DFT results

RuNi3Si8 (Cmmm), neutral Ni interstitial, 24-atom cell, from the pure elements / SevenNet-l3i5 (machine-learned potential) (remark: doubtful: it relaxed to a cell whose proportions differ from the given one's by over 8%) / energy of formation: -0.05 eV
IrSrO3 (No. 63), neutral vacancy on the Ir sublattice (V_Ir), supercell size: 30 atoms, reference: pure elements / r2SCAN+rVV10 (remark: doubtful: it includes the strain energy of another functional's geometry) / energy of formation: 3.28 eV
Ga3BP3Sb (No. 156), neutral vacancy on the B sublattice (V_B), supercell size: 32 atoms, reference: pure elements / DFT-PBEsol / energy of formation: -2.61 eV
Al2InPAs2 (No. 44), neutral antisite Al on the As sublattice (Al_As) (next to 4 Al), supercell size: 30 atoms, reference: pure elements / SevenNet-0 (machine-learned potential) / energy of formation: 2.35 eV
Ba2ZrTiO6 (P4mm), neutral Ti vacancy, 40-atom cell, from the pure elements / MACE-MPA-0 (machine-learned potential) / energy of formation: 14.39 eV
WMoS2Se2 (P3m1), neutral S vacancy (site 2 of 4), 36-atom cell, from the pure elements / PBE+D3(BJ) / energy of formation: 3.45 eV
Ga2Al2N3P (P3m1), neutral Ga vacancy (4-fold site), 32-atom cell, from the pure elements / DFT-PBEsol / energy of formation: 4.81 eV
fluorite-type CuAl2, neutral vacancy on the Al sublattice (V_Al), 24-site supercell, μ_Al at the Al-rich limit / DFT-r2SCAN / energy of formation: 2.18 eV
HfSiC2 (No. 156), neutral antisite Si on the Hf sublattice (Si_Hf) (site 2 of 3), supercell size: 36 atoms, reference: pure elements / MACE-MPA-0 (machine-learned potential) / energy of formation: 0.47 eV
ordered W0.5Mo0.5STe (No. 156), neutral antisite Mo on the Te sublattice (Mo_Te) (next to 3 Mo), supercell size: 24 atoms, reference: pure elements / PET-OMat-S (machine-learned potential) (remark: doubtful: it includes the strain energy of another functional's geometry) / energy of formation: 3.72 eV
PdSe2 (Pbca), neutral Se interstitial, 24-atom cell, Se-rich / rev-vdW-DF2 (remark: doubtful: it includes the strain energy of another functional's geometry) / energy of formation: 3.73 eV
SnHfS4 (No. 156), neutral vacancy on the Sn sublattice (V_Sn), supercell size: 24 atoms, reference: pure elements / DFT (LDA) (remark: doubtful: it includes the strain energy of another functional's geometry) / energy of formation: 3.63 eV